Simulation summary

ordered Ta0.25Nb0.75O2 in C2/m, #12, +1% uniaxial deformation along [100]; MACE-MPA-0 (machine-learned potential); ΔE vs. the undeformed cell: 0.508 meV/atom; uniaxial stress σ (positive in tension): 1.371 GPa
As1 Br1 Mn2 in P3m1, #156; r2SCAN+rVV10; net magnetic moment μ: 0.00 μ_B/atom
GaAl2P3 in I-4m2; PBEsol; average volume per atom: 20.3 A^3/atom
Hf1 S4 W1 in P-6m2, #187, +1.6% biaxial (0001) strain at constant perpendicular cell length; rev-vdW-DF2; ΔE vs. the undeformed cell: 7.103 meV/atom; direction-averaged in-plane stress σip (positive for tension): 3.675 GPa
B2 CoAl in Pm-3m; WC+SOC; density of states N(E) averaged over approximately EF ± 0.2 eV: 0.373 states/eV per atom
zinc-blende AlP in F-43m; PBE0@PBE; calculated electronic band gap: 2.94 eV [experiment: band gap = 2.52 eV (zincblende, 300 K, indirect)]
Mo1 Se1 Te1 in P6_3mc, #186; PBE+D3(BJ) (remark: doubtful); static relative permittivity: 17.6
Bi2Sb2Se3Te3 in R3m; PBE+D3(BJ); lattice constant a: 4.206 Å; unit cell dimension c: 58.26 Å; calculated density: 7.152 g cm⁻³; avg. NN distance rNN: 2.981 Å
Cu1 Pt2 in I4/mcm, #140; PET-OMat-S (machine-learned potential); E_f: 0.08 eV per atom
Cr1 O6 Sr2 Ti1 in P4/mmm, #123, with the lattice vectors of Sr2ZrCrO6; PBEsol; density of states N(E) averaged over approximately EF ± 0.2 eV: 0.369 states/eV per atom; spin polarisation of the electronic states near the Fermi level: 99.99 %; largest on-site spin moment: 1.882 μB
Cd6 Se7 Sn1 in I4/mmm, #139, with the lattice vectors of Pb6SnSe7; rev-vdW-DF2; density of states N(E) averaged over approximately EF ± 0.4 eV: 0.173 states/eV per atom
ordered In0.25Al0.75P in P3m1, #156; PBEsol; calculated electronic band gap: 1.40 eV